Compound, Space group, Case, Theory, Remark, Result
ordered GaTe0.5Se0.5, -, "2D slab, bilayer, parallel stacking, Se above a hollow site", PBE+D3, -, calculated smallest valence-to-conduction band gap at the same k-point 1.030 eV
ordered Zr0.5Ti0.5N, #187, superlattice period 1 + 1, DFT-PBE, -, cell volume per atom 10.9 Å³ per atom
GeSb2S4, -, sheet, DFT (LDA), doubtful, VBM depth below vacuum 5.31 eV
Ni6FePt, Fm-3m, 1 + 1 superlattice, SCAN, -, total magnetic moment per atom 1.02 μB per atom